[SevenNet-l3i5 (machine-learned potential)] Ag3Au5 (space group I4/mmm) (remark: without LO-TO splitting): highest optical phonon frequency at Γ = 146 1/cm
[PET-OMAD-S (machine-learned potential)] WTeS, sheet (remark: without LO-TO splitting): highest optical phonon frequency at Γ = 390 1/cm
[revPBE+D3(BJ)] Cu2ZnO4 (space group I4_1/amd, tetragonal) (remark: without LO-TO splitting): highest optical phonon frequency at Γ = 644 1/cm
[CHGNet 0.3.0 (machine-learned potential)] rhombohedral Ni3Se2, ε_biax = -1.5% in the (0001) plane (remark: without LO-TO splitting): highest optical phonon frequency at Γ = 214 1/cm